Simulation summary

crystal  space group  system  method  remark  result
tetragonal MoNi9Bi2  P4/mmm  -  DFT-r2SCAN  -  formation energy 0.17 eV atom⁻¹
RbErS2  P63/mmc  on the lattice of CsErS2  HISS  -  net magnetization 0.75 Bohr magnetons per atom
Ni2AuZn  I4/mmm  -1.5% biaxial strain in the (001) plane  r²SCAN-L  doubtful: the average over energy may be far from the value at the Fermi level itself, and can even change the other way  N(E) within ~0.2 eV of EF 0.891 states/eV per atom
orthorhombic BaLi4Se3  Cmcm  -  MACE-MPA-0 (machine-learned potential)  -  min. optical phonon freq. at Γ (imag. as negative) 50.64 cm⁻¹
trigonal V3Mo2Cr4  P-3m1  at 5 GPa  DFT-PBEsol  -  volume per atom 12.4 Å³ per atom
Pb5HgSeTe5  P3m1  -  DFT-HSE06  -  computed minimum direct band gap 1.219 eV; harmonic average of the effective mass of holes over crystal directions 1.556 mₑ
HfSi3O8  C2/m  -  DFT-r2SCAN  -  harmonic average of the effective mass of holes over crystal directions 1.526 mₑ
C2Cl4N3P  Cmcm  at 1.5 GPa  HSE06+D3  -  computed VBM–CBM gap 4.78 eV
tetragonal CrPt6Sb  P4/mmm  -  DFT-r2SCAN  -  volume per atom 15.8 Å³ per atom
hexagonal Ti4InPbN2  P-6m2  -2.4% equibiaxial strain in (0001)  DFT-PBEsol  -  N(E) within ~0.2 eV of EF 0.654 states/eV per atom; elastic strain energy 10.61 meV atom⁻¹; average in-plane stress (σxx + σyy)/2 (tensile > 0) -3.398 GPa
tetragonal Al4BP5  I-4m2  fixed Ga4BP5 cell  DFT-r2SCAN  -  G_VRH 59.24 GPa; Hill-averaged Young's modulus 149.6 GPa; C11 187.5 GPa; C12 41.11 GPa; C13 77.40 GPa
MoP2  Cmc21  +0.8% biaxial strain in the (001) plane  DFT-HSE06  -  volume per atom 14.6 Å³ per atom
hexagonal RbTlSc2Se4  P-6m2  -  DFT-r2SCAN  -  formation energy -1.66 eV atom⁻¹
MoW2Ge  Ama2  -  DFT-PBEsol  -  N(E) within ~0.2 eV of EF 0.474 states/eV per atom
V4AgAuS8  Cm  at 4.5 GPa  PBEsol+DMFT  -  largest persistent d-electron local moment in the paramagnet 0.414 μB; largest instantaneous d-shell moment m_inst 1.825 μB; quasiparticle mass renormalization 1.436
ScInSi2  P-3m1  -  DFT-r2SCAN  -  N(E) within ~0.2 eV of EF 0.296 states/eV per atom